Computed values

crystal	space group	functional	remark	result
BaLaBS4	P21/m	r2SCAN	-	stiffness coefficient c11 75.1 GPa; stiffness coefficient c12 25.3 GPa; stiffness coefficient c13 33.7 GPa; stiffness coefficient c22 88.3 GPa; stiffness coefficient c23 30.9 GPa; stiffness coefficient c33 93.8 GPa
CsK3Tl2Br6	C2/m	r2SCAN+rVV10	-	K–Br nearest-neighbor distance 3.20 Å; Tl–Br nearest-neighbor distance 3.30 Å; Cs–Br nearest-neighbor distance 3.49 Å
VTiB2	Amm2, No. 38	r2SCAN	-	smallest boron–boron separation d_min 1.79 Å; V–B nearest-neighbor distance 2.27 Å; Ti–B nearest-neighbor distance 2.30 Å
AuLaSrTe3	Cmcm, No. 63	r2SCAN+rVV10	-	5d orbital population per La atom (occupied states) 2.0; 4f orbital population per La atom (occupied states) 0.2; VBM-referenced center of mass of the occupied La 4f partial DOS -1.32 eV; 5d orbital population per Au atom (occupied states) 9.8; VBM-referenced center of mass of the occupied Au 5d partial DOS -4.02 eV; 5s orbital population per Te atom (occupied states) 1.8
Al20V2Y	Fd-3m, No. 227	r2SCAN	-	D(EF) 0.35 per eV per atom
K2As2Se3S	P1, No. 1	r2SCAN+rVV10	-	electron effective mass m* 0.73 m_0
Pd2Ni2VHf2As4	Pm, No. 6	r2SCAN	-	calculated band-gap energy 0.00 eV
Mg2NbPt9	P4/mmm	r2SCAN	-	absorption cross section per particle volume (C_abs/V) for a small sphere immersed in water, 400 to 700 nm 9.7 μm²/μm³; absorption cross section per particle volume (C_abs/V) for a small sphere immersed in water, 700 to 1350 nm 3.2 μm²/μm³
NpCrBa2O6	Fm-3m, No. 225	r2SCAN+U	-	calculated band-gap energy 1.33 eV
Al2V	I41/amd, No. 141	r2SCAN	-	bulk modulus B0 135 GPa
C18H10Cd2N4O12	C2/m, No. 12	r2SCAN+rVV10 shifted to the HSE06 gap	-	calculated offset of the absorption onset above the band gap 0.00 eV; direct absorption onset at α = 10 μm⁻¹ 2.62 eV; direct contribution to the absorption coefficient at 589 nm 0.00 per μm; ideal solar conversion efficiency of a 0.5 micron thick PV cell without phonon-assisted absorption 11.0 %
Zn5Au2Sr	Immm, No. 71	r2SCAN	-	mean Bader effective charge QB of Sr 1.41 e; mean Bader effective charge QB of Au -1.09 e; mean Bader effective charge QB of Zn 0.15 e
RbNa2NpO5	Immm	r2SCAN	-	4p orbital population per Rb atom (occupied states) 5.9; VBM-referenced center of mass of the occupied Rb 4p partial DOS -9.49 eV; 6d orbital population per Np atom (occupied states) 1.8; VBM-referenced center of mass of the occupied Np 6d partial DOS -3.33 eV; 5f orbital population per Np atom (occupied states) 3.6; VBM-referenced center of mass of the occupied Np 5f partial DOS -2.08 eV
La3Co2Sn4	C2/m	r2SCAN	metallic, and in good metals electrons carry most of the heat	B/G ratio 1.80; compressional wave velocity 4.01 km s⁻¹; transverse sound velocity 2.27 km s⁻¹; average sound velocity 2.52 km s⁻¹; Debye temperature 254 K; theoretical minimum κL 0.54 W/mK
KPaPuS4	Imma	r2SCAN+rVV10	-	energy above the convex hull 106 meV/atom; E_coh 5.27 eV atom⁻¹; volumetric mass density 5.00 g/cm3; heat of formation with spin-orbit effects included -1.855 eV atom⁻¹
Y3IrGa3Ge2	P-62m	r2SCAN	-	wavelength of the dip in reflectivity 560 nm; reflectivity at the bottom of the spectral dip 48 %
PuAcPO2	Cmcm, No. 63	r2SCAN	-	enthalpy of formation -2.83 eV atom⁻¹
AlZnHf	Imma, No. 74	r2SCAN	-	E_coh (SOC) 4.13 eV atom⁻¹
Cu8Mg3La	R3m, No. 160	r2SCAN	-	CIELAB lightness 84; CIE 1976 a* coordinate 0.00; CIELAB b* 12; C* 12
PuTlKBr6	P-31c, No. 163	r2SCAN+U	-	opposite-spin valence band edge below the VBM 0.09 eV; spin splitting between the conduction band edges 1.25 eV
SnTl2SeS	P21/m, No. 11	r2SCAN+SOC	-	band gap Eg including spin-orbit coupling (r2SCAN) 0.51 eV
MgNa3Cs3Br8	R-3m, No. 166	r2SCAN+rVV10 shifted to the HSE06 gap	-	n∞ 1.67; high-frequency dielectric constant 2.78; real refractive index (589 nm) 1.69; birefringence Δn at long wavelengths 0.024; Δn at 589 nm 0.027; Abbe number 37
Zn2Pd4Sr3	C2/m, No. 12	r2SCAN	-	ρλ figure of merit along the worst transport axis 26.4 ×10⁻¹⁶ Ω m²
C28H20CuN6O8S2	P-1, No. 2	r2SCAN+rVV10	-	N–H nearest-neighbor distance 1.01 Å; C–H nearest-neighbor distance 1.08 Å; O–N nearest-neighbor distance 1.23 Å; C–O nearest-neighbor distance 1.25 Å; C–N nearest-neighbor distance 1.32 Å; smallest carbon–carbon separation d_min 1.39 Å